Simulation summary

RPBE gives a Nb adatom on Ni(111) a distance to the nearest Ni atom (at the easiest hop's saddle) of 2.23 Å, a height above the clean surface's outermost atom (at the easiest hop's saddle) of 1.68 Å, a Bader charge (at the easiest hop's saddle) of 0.83 e and a magnitude of its Hirshfeld spin moment (at the easiest hop's saddle) of 0.38 μB.
harmonic transition-state theory on optB88-vdW//rev-vdW-DF2 predicts that PH3* → PH2* + H* on Al/Cu-terminated η2-CuAl(001) (axes b < c < a) (remark: the same calculation in rev-vdW-DF2 missed its lab check on barriers) has a log10 of the forward rate constant in s⁻¹ (200 °C) of 8.2, a log10 of the forward rate constant in s⁻¹ (300 °C) of 8.9, a log10 of the forward rate constant in s⁻¹ (400 °C) of 9.4, a log10 of the backward rate constant in s⁻¹ (300 °C, per site at unit coverages) of 1.8 and a log10 of the reaction probability per collision from the gas (300 °C) of -0.7.
r²SCAN on r²SCAN+rVV10 geometries gives reacted SiH3Cl (split into SiH3 (on W) and Cl (on W)) on bare W(110) surface (adsorbate coverage of 0.88 per nm²) (remark: other products may be lower) a work function with the adsorbate of 4.64 eV.
rev-vdW-DF2 on r²SCAN+rVV10 geometries predicts that the reaction Si-O + NH3 → Si-NH2 + H-O of one molecule with one Si-O bond in amorphous HfSiO4 network (one reaction site chosen for a low transition state: 1.59 Å bond, attacked Si 4-fold coordinated by O, leaving O linked to 1 Si and 1 Hf at 117° from the bond) (remark: not checked against measurements; a learned potential made the glass; other bonds change too; the search is unsure in glasses with a metal) has an energy of the molecule beside the bond before it reacts (relative to the free gas and the empty glass) of -1.49 eV.
ωB97M-V/SMD//B3LYP-D4 predicts that Al–N bond cleavage in Al(NH2)2(NH3)-NHAl(NH2)2(NH3) (a cluster model of AlN) by HF in aqueous solution (with 3 extra explicit water molecules and 1 M etchant, route where the new group first attaches to the metal) (remark: this method missed its lab check; the change with temperature is unreliable; the metal has fewer neighbors than in many solids, so may react far more easily than its film; the metal may hold too few waters; ωB97M-V's barriers on metals are below measured ones; forms with a further bridge, which can be much lower, were left out) has a Gibbs energy barrier at 80 °C (largest rise from the reactants or any minimum reached first) of 46.4 kJ/mol and a log10 of the Eyring rate per bond in s⁻¹ (80 °C, 1 mol/L of etchant) of 6.0.
r²SCAN gives a Ga atom (neighbours O at 1.80, 1.87 and 1.94 Å; H at 1.61 Å; nearest metal Ga at 3.19 Å; 1.61 Å from the defect) at an O vacancy holding two H (charge +2; as one H on metal and a hydroxyl; the missing O was bonded to 2 Ga and 1 Zn; nearest metals Ga at 1.8 Å, Zn at 2.2 Å, Ga at 2.9 Å, Zn at 3.1 Å and Ga at 3.2 Å) in a-GaZnO (Ga:Zn = 1:1) (remark: such values missed their lab check; a learned potential made the glass) a quadrupole coupling C_Q of ⁷¹Ga of 15.5 MHz and a field-gradient asymmetry η of 0.79.
r²SCAN gives Sc on Hf's site next to Ta on Hf's site in monoclinic HfO2 (space group P21/c) (charge 0) (remark: such values missed their lab check, which had only other elements) an initial-state Hf 4f binding-energy shift from the perfect crystal (one atom 3.3 Å from the defect's centre) of 0.04 eV and an initial-state Hf 4f binding-energy shift from the perfect crystal (one atom 4.4 Å from the defect's centre) of -0.10 eV.
DD-RSH-CAM gives interstitial Au in Ga7AlAs8 (space group F-43m) (an ordered alloy) (remark: a lower state may be missing; spin-orbit coupling matters here, and is left out; less sure for a partly filled d or f shell; this method missed its lab check) a transition level above valence band (+1/-1) of 1.28 eV and a transition level below conduction band (+1/-1) of 0.42 eV.
harmonic transition-state theory on optB88-vdW//rev-vdW-DF2 predicts that Pt(C2H4)F5* dissociation into PtF5* and C2H4* on Pt(111) (remark: the same calculation in rev-vdW-DF2 missed its lab check on barriers) has a log10 of the forward rate constant in s⁻¹ (200 °C) of 1.4, a log10 of the forward rate constant in s⁻¹ (300 °C) of 3.9, a log10 of the forward rate constant in s⁻¹ (400 °C) of 5.6 and a log10 of the backward rate constant in s⁻¹ (300 °C, per site at unit coverages) of 0.5.
PBEsol predicts that an Au adatom on Ir(110) (remark: the same calculation in r2SCAN+rVV10 missed its lab check on metal adatoms) has an adsorption energy from the free atom (negative if bound) of -4.173 eV.
ωB97M-V/SMD//B3LYP-D4 predicts that the third transition state for neutral hydrolysis of the Si-Ge bond of Si(GeH3)(OH)2-GeH3, a cluster model of SiGe, in pure water (6 further explicit waters, in pure water, associative path; at this point: H transfer) has an intrinsic atomic orbital charge on the central Si of 1.56 e and an intrinsic atomic orbital charge on the leaving Ge of -0.19 e.
LAK on r²SCAN geometries predicts that an O atom (bonded to 2 In and 1 Ga; to 2 In, 1 Ga and 1 Zn without the defect; 2.77 Å from the defect) at an O vacancy holding one H (charge -1; as H on metal; the missing O was bonded to 2 In, 1 Ga and 1 Zn; nearest metals In at 1.7 Å, Ga at 2.0 Å, In at 2.4 Å, Zn at 2.7 Å and Zn at 3.4 Å) in amorphous InGaZnO4 of low density (4.75 g/cm³) (remark: such values missed their lab check; a learned potential made the glass; it may ionize in a larger cell; metals trap two of the electrons, and in HSE06 such forms are almost never as stable as charge +1) has a quadrupole coupling C_Q of ¹⁷O of 3.16 MHz.
r²SCAN predicts that an O atom (bonded to 3 Ga; 3.48 Å from the defect) at interstitial H (charge -1; as a hydroxyl; nearest metals Ga at 2.4 Å, Ga at 2.5 Å, In at 2.5 Å, Ga at 3.3 Å and Ga at 3.5 Å) in amorphous InGaZnO_x (In/Ga/Zn molar ratio 1/4/1) (remark: such values missed their lab check; a learned potential made the glass; the structure isn't a minimum in HSE06; metals trap two of the electrons, and in HSE06 such forms are almost never as stable as charge +1; includes a lasting rearrangement of the glass) has a quadrupole coupling C_Q of ¹⁷O of 6.41 MHz and a field-gradient asymmetry η of 0.21.
r²SCAN+rVV10 gives one He atom in amorphous Hf2Si2O5N2 (at one cell's bottleneck, in a ring of 3 Hf, 2 Si, 2 N and 3 O atoms, centred 1.93 Å from the nearest atom of the undisturbed glass, closest contact He to O 2.08 Å, at the transition state) (remark: a learned potential made the glass) a harmonic wavenumber of the guest with the glass held still (highest mode) of 620 cm-1 and a harmonic wavenumber of the guest with the glass held still (2nd highest mode) of 410 cm-1.
LDA on r²SCAN+rVV10 geometries predicts that wurtzite Al0.67Sc0.33N(0001) sandwiched between short-circuited Ru(0001) electrodes (8 cation planes thick, ordered alloy with zigzag chains of the rarer cation, hcp Ru strained to fit the film, abrupt single-domain model, with 1 N added for each outermost cation at its top interface, polarized away from the top interface) (remark: not checked against measurements) has a shift of the top interface's electron barrier from the stoichiometric interface's of 0.91 eV.
r²SCAN-D4//ωB97X-D3(BJ) predicts that the gas-phase formation of AlH2Cl and CH4 from AlH(CH3)Cl and H2 by protonolysis has a reaction enthalpy at 298 K of -4.3 kJ/mol.
HSE06 predicts that Hf_{Al}-Mg_{Al} in alpha-Al2O3 (charge +1, spin 1/2, about C1 symmetry, nucleus: Al with 6 O at 1.81 to 2.00 Å, 1.84 Å from the atom with the most spin) (remark: the isotropic part lacks core polarization) has a principal ²⁷Al hyperfine value (smallest in size) of -26.2 MHz, a principal ²⁷Al hyperfine value (middle in size) of -28.7 MHz and a principal ²⁷Al hyperfine value (largest in size) of -29.1 MHz.
rev-vdW-DF2//r²SCAN+rVV10 predicts that a neutral S atom on Si's site in clean Si(001)-2×1 at an in-plane strain of −3.0% (lateral cell area of 2.22 nm²) (remark: r2SCAN+rVV10 missed its lab check; includes a rearrangement of the surface; may include the trapping of the dopant's carrier) has a segregation energy from the ninth atomic layer to the fourth atomic layer (under a dimer row) (negative if favourable) of -1.23 eV.
r²SCAN predicts that an O atom (bonded to 3 Ga; 3.86 Å from the defect) at an O vacancy holding one H (charge +1; as H on metal; the missing O was bonded to 3 Ga; nearest metals Ga at 1.9 Å, Ga at 2.0 Å, Ga at 2.4 Å, Ga at 2.8 Å and Ga at 3.6 Å) in amorphous form of Ga2O3 (remark: such values missed their lab check; a learned potential made the glass) has a quadrupole coupling C_Q of ¹⁷O of 6.00 MHz and a field-gradient asymmetry η of 0.82.
PBEsol on rescaled r²SCAN geometries predicts that a freestanding 1.07-nm-diameter nanowire oriented along the [110] direction of AuAl2 (space group Fm-3m) (21 atoms per unit cell, composition Al14Au7) (remark: partly reconstructed from the ideal cut) has a density of states at the Fermi level of 0.386 states/(eV atom).
DD-RSH-CAM gives an Y_{Zn} center in sphalerite (ZnS) (remark: a charge may not be stable; this method missed its lab check) a lowest stable charge of -1 e.
r²SCAN predicts that sulfur replacing carbon next to vanadium replacing silicon in 4H-SiC (most stable geometry for each charge state) (remark: not checked against measurements) has a relaxation volume (charge +1, Fermi level at the valence band top) of 13.1 Å³, a relaxation volume (charge +1, Fermi level at the conduction band bottom) of 13.4 Å³, a slope of the formation energy with tensile biaxial strain in the (001) plane (charge +1, Fermi level at the valence band top) of -471 meV/% and a slope of the formation energy with tensile strain under uniaxial stress along [100] (charge +1, Fermi level at the valence band top) of -188 meV/%.
HSE06 ΔSCF on r²SCAN+rVV10 geometries predicts that a Ga atom (bonded to 2 C, and to N of the surface) of intact adsorbed GaEt3 on clean β-Si3N4(0001) surface (adsorbate coverage of 0.67 per nm²) (remark: not checked against measurements; the surface is metastable, as it has a lower form; partly dissociated, with a bond stretched by over 18%; at best metastable, as a reacted form is lower) has a core-level Ga 2p3/2 binding-energy shift (relative to Ga bonded to 3 C in gaseous GaEt3) of 0.57 eV.
rev-vdW-DF2 predicts that SiH3N(CH3)2 on the Ni-precovered (7.8 atoms nm⁻²), Ni/Si-terminated NiSi(111) surface (lateral cell area: 1.16 nm²) (remark: this method missed its lab check on clean surfaces; an adsorbed state may be short-lived; it may split as it lands) has an adsorption energy (negative if bound) of -2.35 eV.
LAK on r²SCAN geometries predicts that an O atom (bonded to 2 In, 1 Ga and 1 Zn at 1.98 to 2.15 Å) in amorphous InGaZnO_x (In/Ga/Zn molar ratio 2/3/1) (quenched sample no. 7, free of defects) (remark: such values missed their lab check; a learned potential made the glass) has a quadrupole coupling C_Q of ¹⁷O of -1.70 MHz.
DD-r²SCAN predicts that Sn_{Ga}-V_{As} in zinc-blende GaAs (space group F-43m) (net magnetization 0 μB (q = +2), 1 μB (q = +1)) (remark: one charge is never the lowest (negative U)) has a mass-weighted displacement ΔQ between the charge states (+2/+1) of 5.22 amu^½ Å and a largest displacement of an atom between the charge states (+2/+1) of 0.57 Å.
r²SCAN+rVV10//rev-vdW-DF2 predicts that CNH adsorbate on NiAl(100), Al-terminated (remark: the same calculation in rev-vdW-DF2 missed its lab check) has a formation energy (against CH4(g), NH3(g) and H2(g)) of 1.03 eV.
LAK on r²SCAN geometries predicts that an O atom (bonded to 3 In and 1 Zn at 1.99 to 2.40 Å) in a-InZnO (In:Zn = 1:2) (quenched sample no. 5, free of defects) (remark: such values missed their lab check; a learned potential made the glass) has a quadrupole coupling C_Q of ¹⁷O of -1.79 MHz.
r²SCAN-D4//ωB97X-D3(BJ) predicts that the homogeneous gas reaction in which BBr2CH3 and Al(CH3)3 swap ligands to yield BBr(CH3)2 and Al(CH3)2Br (remark: not checked against measurements) has a reaction enthalpy at 298 K of -108.4 kJ/mol.
r²SCAN ΔSCF gives a Zn atom (neighbours O at 1.90, 1.92 and 2.01 Å; H at 1.66 Å; nearest metal Zn at 2.98 Å; 1.66 Å from the defect) at an O vacancy holding two H (charge +2; as one H on metal and a hydroxyl; the missing O was bonded to 3 In and 1 Zn; nearest metals Zn at 1.8 Å, In at 2.2 Å, In at 2.3 Å, In at 2.8 Å and In at 3.0 Å) in a-InZnO (In:Zn = 1:1) (remark: not checked against measurements; a learned potential made the glass; without the cell's charged background, about 0.2 eV higher per unit of positive charge) a core-level Zn 2p binding-energy shift (relative to its element's mean in the defect-free film) of 0.92 eV.
optB88-vdW//rev-vdW-DF2 gives the reaction SiH2Cl2* → SiH2Cl* + Cl* on Si-terminated NiSi2(111) precovered with 7.8 CO per nm² (1.15 nm² cell) (remark: the same calculation in rev-vdW-DF2 missed its lab check on clean surfaces' barriers; the layer has a lower arrangement that the search missed; counts from the reactant's rearranged layer; the top may be too high, as its layer is in a higher form than the reactant's; the layer is metastable) an energy of the transition state relative to the gas-phase reactant of 0.12 eV and an energy of the transition state less that on the clean surface, both relative to the gas of -0.03 eV.
r²SCAN+rVV10 gives a bilayer of BiTeI (Te-Bi-I from the bottom) on BiTeI (I-Bi-Te from the bottom) with its upper layer shifted 1/6 of the cell's long diagonal from AcB BaC stacking (sites lettered from the bottom, anions in capitals, AcB CbA is at 1/3) (remark: not checked against measurements) an energy relative to AcB CbA stacking of 60.65 meV per unit cell and an interlayer spacing between the facing atomic planes of 3.769 Å.